DFT results

According to PBEsol ΔSCF on r2SCAN geometries, an iridium substitutional on silicon in beta-Si₃N₄ (charge +1, atom: Ir with 4 N at 1.84 to 1.98 Å, part of the defect) (remark: such values missed their lab check, which had only other elements; the frozen core may make Ir's shifts too large; less sure, as charge may have moved towards the hole) has an Ir 4f BE shift referenced to the Ir_i defect with charge -3 of 6.70 eV.

According to LAK with a full core hole on r2SCAN geometries, an O atom (neighbours Zn at 1.92 Å (which has 4 O), Zn at 1.93 Å (4 O), Zn at 1.96 Å (4 O), Zn at 2.02 Å (5 O)) in amorphous indium-zinc oxide (1:3 In:Zn) (quenched, defect-free, sample ID 1, 1 eV broadening applied, energy calibrant: measured ZnO peak) (remark: not checked against measurements; a learned potential made the glass) has an O K-edge XANES peak height (absolute cross section, peak 1 of 3) of 0.90 Mb, an O K-edge XAS peak cross-section (peak 2 of 3) of 0.90 Mb and an absolute height of the 3rd of 3 oxygen K-edge absorption peaks of 0.73 Mb.

According to ωB97M-V//ωB97X-D3(BJ), gaseous MgBr2 (name: magnesium dibromide) (remark: not checked against measurements) has an adiabatic ionization energy of 10.39 eV, an E(neutral) − E(anion) with both at the neutral equilibrium geometry of 0.51 eV, an adiabatic EA of 1.07 eV and an anion VDE of 1.80 eV.

At the LDA on rescaled PBEsol geometries level, a large monolayer-high island on the (100) surface of Ir (Fm-3m, #225) (non-reconstructed, 0 K Wulff shape, step directions considered: [010] and [011]) (remark: the same calculation in r2SCAN+rVV10 missed its lab check; not converged with the slab's thickness or the k-mesh) shows an island width ratio w_max/w_min of 1.41, an island perimeter fraction of [010]-oriented steps of 0.0 % and an island perimeter fraction of [011]-oriented steps of 100 %.

At the PBE0-D3(BJ)/SMD//B3LYP-D4 with 12 explicit outer waters level, the aqueous complexation reaction [In(NH₃)₃(H₂O)₃]3+ + NH₃ = [In(NH₃)₄(H₂O)₂]3+ + H₂O (remark: the same calculation in ωB97M-V/SMD missed its lab check; the method's mean absolute error on like measurements is 2.2 log units) shows a decadic logarithm of the complexation constant at 25 °C of 5.0.

According to HSE06 on r2SCAN geometries, a Ga atom (bonded to 4 O at 1.81 to 1.85 Å) in amorphous indium-gallium oxide (1:1 In:Ga) (quenched structure 3, no defects) (remark: such values missed their lab check; a learned potential made the glass; the sign means little, as η is near 1) has a gallium-71 quadrupolar coupling C_Q of -5.9 MHz.

At the harmonic transition-state theory on rev-vdW-DF2 level, the loss of one H atom from adsorbed CH₃C(CH)CH₃ to the Mo(110) surface, leaving CH₃C(C)CH₃* and H* (remark: this method missed its lab check on barriers) shows a log10 of the forward rate constant in s⁻¹ at 200 °C of 10.1, a log10 of the forward rate constant in s⁻¹ at 300 °C of 10.8, a log10 of the forward rate constant in s⁻¹ at 400 °C of 11.3 and a log10 kb (s⁻¹ per site, unit coverages) at 300 °C of 5.6.

At the HSE06 ΔSCF on r2SCAN+rVV10 geometries level, a surface O atom (bonded to 2 Ga and Zn; 3.1 Å below the surface's top heavy atom) of bare amorphous InGaZnO4 (remark: its lab check passed, but had no case like this; one small patch, and a learned potential made the glass) shows an O 1s ionization potential (IP, relative to vacuum, aligned to one experimental line) of 536.42 eV and an O 1s binding energy shift relative to the substrate peak of 0.38 eV.

At the HSE06 (partly with r2SCAN force constants) + T-matrix and Boltzmann transport level, the iron interstitial in diamond cubic Si (Fd-3m, #227) (defect charge +1, spin moment 3 μB, concentration 1·10²⁰ cm⁻³, neglecting scattering by free electrons and holes) (remark: the same calculation in r2SCAN missed its lab check on dopants that give free carriers; leaves out scattering by the defect's spin or reorientation; rough, as its electronic state depends on the k-points) shows a phonon thermal conductivity at room temperature including only the defect's force-constant perturbation and not its mass of 120 W/(m K).

According to r2SCAN+rVV10, the reaction P-O + NH3 → P-NH2 + H-O of one molecule with one P-O bond in BPSG (Si₂₈B₆P₄O₇₅ model, Si:B:P = 14:3:2) (minimum over the sampled bonds of this type) (remark: barely checked against measurements; the glass is a bond-switching model; probably about 0.2 eV too low, to judge by coupled cluster on molecules) has a ΔE‡ (relative to the separated gas molecule and glass) of 0.96 eV.

At the HSE06 level, O_i defect in amorphous Ga-Zn oxide, cation ratio Ga:Zn = 2:1 (at a site where it rests at charge 0 as a peroxide ion, with O bonded to Ga at 1.92 Å, Zn at 1.96 Å, and O bonded to Ga at 1.87 Å, Fermi level at the conduction band minimum, against ½O2) (remark: a learned potential made the glass; not checked against measurements, and a related check on crystals missed; a single hole may be bound too weakly; one site in one model; a lower form of another sort isn't counted) shows a formation energy of the defect in the -1 charge state of -0.32 eV.

According to ωB97M-V//ωB97X-D3(BJ), the unimolecular decomposition of isolated Si(CF₃)Cl⁺ to Cl and a rearranged Si(CF₃)⁺ ion (remark: not checked against measurements) has a dissociation energy at 0 K of 1.44 eV.

At the HISS level, a Si dangling bond (backed by two Ge and one Si) with added F near the interface of HfO2/SiO2 on Si0.75Ge0.25(001) strained to Si (0.6 Å into the Si₀.₇₅Ge₀.₂₅ from interface 4, lower (001) face of Si₀.₇₅Ge₀.₂₅ against SiO₂) (remark: one site in one model; the site was built around H, so may be tight; a lower structure may be missing; not checked against measurements) shows a reaction energy ΔE of passivation by atom exchange with F₂ molecules, for a Fermi level in the middle of the Si₀.₇₅Ge₀.₂₅ band gap (ΔE < 0 if exothermic) of -4.84 eV and a passivation reaction energy (negative if exothermic) from HF, releasing 1/2 H2 (Fermi level at mid-gap of Si0.75Ge0.25) of -1.80 eV.

At the PBEsol level, P42/nmc tetragonal ZrO₂:(Gd,F), Gd on 6.25% of cation sites, F on 3.12% of anion sites (σ = 0, single SQS configuration, Zr₃₀Gd₂O₆₂F₂) (remark: not checked against measurements) shows a mean electronic dielectric constant of 5.44.

According to HSE06-D3(BJ)//r2SCAN+rVV10, the reaction O-SiH3* + NH2 → O-SiH2* + NH3 (hydrogen abstraction by a radical; following O-H* + SiH3(NiPr2) → O-SiH3* + HNiPr2; the grafted Si is bonded to one O of the surface) on OH-terminated α-cristobalite SiO₂(101) with 4.9 OH nm⁻² as single silanols (periodic cell with a 1.63 nm² cross section) (remark: not checked against measurements) has a net energy change from isolated reactants to isolated products of -0.82 eV, a ΔE (separated reactants → adsorbed products, before desorption) of -1.40 eV and a ΔE_des (gaseous product) of 0.58 eV.

According to HSE06 on r2SCAN geometries, an O atom (bonded to 3 In at 2.07 to 2.10 Å) in a-InGaZnO (In:Ga:Zn = 4:1:1) (quenched structure 1, no defects) (remark: such values missed their lab check; a learned potential made the glass) has a ¹⁷O quadrupolar coupling constant C_Q of 5.73 MHz.

At the r2SCAN+rVV10 level, La,H-codoped polar orthorhombic ZrO₂ (Pca2₁) with La on 6.25% of cation sites and H on 3.12% of anion sites (fully relaxed (zero stress), one Zr₃₀La₂O₆₂H₂ SQS realization, single ferroelectric domain, Voigt axes 1 ∥ long lattice vector and 3 ∥ P counted from fluorite) (remark: not checked against measurements) shows an elastic constant C11 of 344 GPa, an elastic constant C22 of 360 GPa, an elastic constant C33 of 350 GPa, an elastic constant C23 of 122 GPa, an elastic constant C13 of 104 GPa and an elastic constant C12 of 137 GPa.

At the r²SCAN level, rock salt AlN with Be on 4.17% of the cation sites and Hf on 4.17% of the cation sites (stress-free, one quasi-random Al44Be2Hf2N48 cell) (remark: the same calculation in r2SCAN+rVV10 missed its lab check) shows a relative energy (wurtzite phase = 0) of 339.3 meV per formula unit.

According to RPBE//rev-vdW-DF2, Al–ligand bond scission in Al(N(CH₃)₂)F* yielding AlF* and N(CH₃)₂* on the Al/Ni-terminated (110) surface of NiAl (remark: this method puts whole depositions too far uphill) has a reaction energy E_rxn, non-interacting separate adsorbates of 0.91 eV.

According to PBEsol (partly with r2SCAN force constants) + T-matrix and Boltzmann transport, C on Al's site in zinc-blende AlAs (F-43m) (charge +1, no free-carrier scattering, 1e20 defects/cm³) (remark: the same calculation in r2SCAN missed its lab check on dopants that give free carriers; the defect's scattering is probably a little low) has a lattice thermal conductivity κL at room temperature for a boundary mean free path of 20 nm of 5.75 W/(m K), a lattice thermal conductivity κL at room temperature for a boundary mean free path of 100 nm of 11.9 W/(m K) and a lattice thermal conductivity κL at room temperature for a boundary mean free path of 1000 nm of 24.2 W/(m K).

At the HISS level, H interstitial in 3:1:1 (In:Ga:Zn) amorphous In-Ga-Zn oxide (168-atom model no. 3, EF = E_CBM, chemical potential from ½H₂) (remark: a learned potential made the glass; not checked against measurements) shows a formation energy at the most stable site in charge state +1 of -1.11 eV and a most-stable-site formation energy (charge -1, only hydridic H counted at -1) of 0.82 eV.

According to B2GP-PLYP-D3(BJ)//ωB97X-D3(BJ), the gas-phase dissociation TaCl2Br2 → TaClBr2 + Cl (remark: not checked against measurements; a ground state's spin is unsure) has a bond strength (BDE, 0 K) of 4.55 eV.

At the ωB97M-V//r2SCAN+rVV10 level, the reaction O-[C5H13O2Si]* + MoO2Cl2 → O-MoO2Cl* + [C5H13O2Si]Cl* at a full inhibitor layer of trimethoxy(propyl)silane (bound by Si(nPr)(OMe)3 + H* → SiC5H13O2* + CH4O; 2.3 per nm²), less one molecule per cell, on hydroxylated (-111) surface of monoclinic ZrO₂, with 4.5 bridging OH groups per nm² (lateral cell area: 1.33 nm²) (remark: not checked against measurements) shows a transition-state energy relative to the separated reactants of -0.38 eV, an activation energy Ea referenced to the adsorbed state of 2.28 eV and a final-state energy with products adsorbed, relative to reactants at infinite separation of -1.55 eV.

At the r²SCAN level, a Ti atom (bonded to 3 O at 1.99 to 2.10 Å and 3 N at 2.10 to 2.21 Å; 4.0 Å from the defect's centre; 0.4 Å outside the electrode's outer plane) at Al on N's site (in the electrode's outer plane) in a stack of m-HfO₂(010) with TiN(001) top and bottom electrodes and 7.5 additional O atoms per nm² (remark: one small model of the interface; includes a wider rearrangement of the stack; atoms move off their sites) shows a ground-state net Bader charge on the titanium atom of 2.13 e.

According to optB88-vdW//rev-vdW-DF2, Ti(HN(CH3)2)(N(CH3)2)(NH) adsorbed on N/Ti-terminated TiN(100) (remark: the same calculation in rev-vdW-DF2 missed its lab check) has an E_f (vs. Ti(s), CH₄(g), NH₃(g), H₂(g)) of 0.72 eV.

At the harmonic transition-state theory on r2SCAN+rVV10//rev-vdW-DF2 level, dissociation of adsorbed SiHI into SiI* and H* on Si-terminated t-MoSi₂(112) (tetragonal) (remark: the same calculation in rev-vdW-DF2 missed its lab check on barriers; the surface itself rearranges) shows a log10 of the forward rate constant in s⁻¹ at 200 °C of 6.5, a log10 of the forward rate constant in s⁻¹ at 300 °C of 7.6, a log10 of the forward rate constant in s⁻¹ at 400 °C of 8.4 and a log10 kb (s⁻¹ per site, unit coverages) at 300 °C of 5.6.

At the HSE06//r2SCAN+rVV10 level, aminated monoclinic HfO2(001), with 3.8 bridging NH2 and 3.8 bridging OH per nm², after replacing 2.8 NH2 per nm² by F (1.05 nm² cell) (remark: the starting surface has a lower form) shows an E_HOMO of the slab's top half (vs. vacuum level) of -7.72 eV and a LUMO level of the upper half of the slab relative to vacuum of -2.33 eV.

According to PBE0-D3(BJ)//ωB97X-D3(BJ), the gas-phase dissociation Si(OMe)2 → Si(OMe) + OCH3 (remark: not checked against measurements) has a bond strength (BDE, 0 K) of 4.53 eV.

According to RPBE//rev-vdW-DF2, bond scission in CNH₂* to give NH₂* and C* on the C49-TiSi₂(021) slab terminated by Si atoms (bulk cell with a < c < b) (remark: not checked against measurements) has a reaction energy E_rxn, non-interacting separate adsorbates of -1.43 eV.

At the ωB97M-V//ωB97X-D3(BJ) level, Cl atom loss from gaseous WOCl₄(C₂H₄) to form WOCl₃(C₂H₄) (remark: not checked against measurements) shows a bond strength (BDE, 0 K) of 2.54 eV.

At the PBE0-D3(BJ)//ωB97X-D3(BJ) level, F atom loss from gaseous IrF₂Cl to form IrFCl (remark: not checked against measurements) shows a bond strength (BDE, 0 K) of 3.33 eV.

According to transition-state theory on PBE0-D3(BJ), the gas-phase reaction SiH3(NiPr2) + NH3 → SiH3(NH2) + HNiPr2 (remark: not checked against measurements; the barrier from the reactants' complex may be much higher) has a log10(k_obs/s⁻¹) under pseudo-first-order conditions, 100 Pa co-reactant, 200 °C of -10.3, a log10(k_obs/s⁻¹) under pseudo-first-order conditions, 100 Pa co-reactant, 300 °C of -8.3 and a log10(k_obs/s⁻¹) under pseudo-first-order conditions, 100 Pa co-reactant, 400 °C of -6.8.